HgCdS2 (P63mc), +0.75% shear strain between [0001] and [11-20] / PBEsol / mean distance to the nearest neighbour 2.534 Å / shortest distance from S to its first shell of neighbours 2.528 Å / longest distance from S to its first shell of neighbours 2.549 Å
In (Im3̄m) / MACE-MPA-0 (machine-learned potential) / elastic constant C11 32.32 GPa / elastic constant C12 33.87 GPa / elastic constant C44 6.02 GPa
Zr₃GeO₈ (I4̄2m), +1.6% equibiaxial strain in (001), other strain components zero / PBE / mean distance to the nearest neighbour 1.977 Å / shortest distance from Zr to its first shell of neighbours 2.078 Å / longest distance from Zr to its first shell of neighbours 2.268 Å
Mo3ReS8 (Imm2), -1% biaxial strain in the (001) plane / PBE+D3(BJ) / density of states within about 0.4 eV of the Fermi level 0.235 states/eV per atom / energy relative to the unstrained cell 1.727 meV/atom / mean in-plane stress, positive in tension -1.498 GPa
Si₂C (Fd3̄m) / PBE / calculated band gap 0.00 eV
ZnO / PBE (remark: doubtful: it includes the strain energy of another functional's geometry) / energy of formation -1.41 eV/atom; vs experiment: formation enthalpy = -350.5 kJ/mol, or -1.816 eV/atom (wurtzite, 298.15 K)
Ti₂Mo₃Ni (Cm), under 3 GPa pressure / PBE / density of states within about 0.2 eV of the Fermi level 1.134 states/eV per atom
Sc2InGaO6 (P-3m1) / PBE / volume 12.6 Å³/atom